DFT results

We ran r2SCAN shifted to the HSE06 gap on BaGa4O7 [P63/m, no. 176] and found that its optical absorption edge at 1 μm⁻¹ (direct transitions only) is 5.01 eV, its theoretical blueshift of the absorption onset from the bandgap is 0.12 eV, its optical absorption edge at 10 μm⁻¹ (direct transitions only) is 5.71 eV, its absorption coefficient at 589 nm from direct transitions is 0.00 per μm and its ideal solar conversion efficiency of a 0.5 micron thick PV cell without phonon-assisted absorption is 0.0 %.
When BaCoTaO5 [C2/c, no. 15] is calculated with r2SCAN+U shifted to the HSE06 gap, the optical absorption edge at 1 μm⁻¹ (direct transitions only) is 2.81 eV, the theoretical blueshift of the absorption onset from the bandgap is 0.09 eV, the optical absorption edge at 10 μm⁻¹ (direct transitions only) is 3.38 eV, the absorption coefficient at 589 nm from direct transitions is 0.00 per μm and the ideal solar conversion efficiency of a 0.5 micron thick PV cell without phonon-assisted absorption is 6.2 %.
We ran r2SCAN+rVV10 shifted to the HSE06 gap on Rb4HCl2F [P2/m] and found that its optical absorption edge at 1 μm⁻¹ (direct transitions only) is 5.26 eV, its theoretical blueshift of the absorption onset from the bandgap is 0.22 eV, its optical absorption edge at 10 μm⁻¹ (direct transitions only) is 5.45 eV, its absorption coefficient at 589 nm from direct transitions is 0.00 per μm and its ideal solar conversion efficiency of a 0.5 micron thick PV cell without phonon-assisted absorption is 0.0 %.
When CaMn(SO4)2 [P-3m1, no. 164] is calculated with r2SCAN+U shifted to the HSE06 gap, the optical absorption edge at 1 μm⁻¹ (direct transitions only) is 7.23 eV, the theoretical blueshift of the absorption onset from the bandgap is 1.08 eV, the optical absorption edge at 10 μm⁻¹ (direct transitions only) is 7.46 eV, the absorption coefficient at 589 nm from direct transitions is 0.00 per μm and the ideal solar conversion efficiency of a 0.5 micron thick PV cell without phonon-assisted absorption is 0.0 %.
We ran r2SCAN+rVV10 shifted to the HSE06 gap on C3H6N7NaO2 [C2/c, no. 15] and found that its optical absorption edge at 1 μm⁻¹ (direct transitions only) is 5.52 eV, its theoretical blueshift of the absorption onset from the bandgap is 0.00 eV, its optical absorption edge at 10 μm⁻¹ (direct transitions only) is 5.55 eV, its absorption coefficient at 589 nm from direct transitions is 0.00 per μm and its ideal solar conversion efficiency of a 0.5 micron thick PV cell without phonon-assisted absorption is 0.0 %.
When ZnSnF6 [P-31c, no. 163] is calculated with r2SCAN shifted to the HSE06 gap, the optical absorption edge at 1 μm⁻¹ (direct transitions only) is 7.01 eV, the theoretical blueshift of the absorption onset from the bandgap is 0.66 eV, the optical absorption edge at 10 μm⁻¹ (direct transitions only) is 7.64 eV, the absorption coefficient at 589 nm from direct transitions is 0.00 per μm and the ideal solar conversion efficiency of a 0.5 micron thick PV cell without phonon-assisted absorption is 0.0 %.
When Na2Cd(PO4)F [Pnma, no. 62] is calculated with r2SCAN shifted to the HSE06 gap, the optical absorption edge at 1 μm⁻¹ (direct transitions only) is 6.01 eV, the theoretical blueshift of the absorption onset from the bandgap is 1.05 eV, the optical absorption edge at 10 μm⁻¹ (direct transitions only) is 6.81 eV, the absorption coefficient at 589 nm from direct transitions is 0.00 per μm and the ideal solar conversion efficiency of a 0.5 micron thick PV cell without phonon-assisted absorption is 0.0 %.
When GdZrF7 [P21, no. 4] is calculated with r2SCAN shifted to the HSE06 gap, the optical absorption edge at 1 μm⁻¹ (direct transitions only) is 8.53 eV, the theoretical blueshift of the absorption onset from the bandgap is 0.08 eV, the optical absorption edge at 10 μm⁻¹ (direct transitions only) is 9.15 eV, the absorption coefficient at 589 nm from direct transitions is 0.00 per μm and the ideal solar conversion efficiency of a 0.5 micron thick PV cell without phonon-assisted absorption is 0.0 %.